Compound, Symmetry, System, Functional, Remark, "g(EF), electronic density of states per atom at the Fermi level [states/(eV atom)]"
MoSi2, I4/mmm, "molybdenum atoms randomly occupying silicon lattice sites, 12.2 defects per 100 lattice sites, i.e. 18% of the Si sublattice", r2SCAN on PBEsol geometries, "run without spin, though such a defect may be magnetic; a cell changed shape, which a film might not allow", 0.33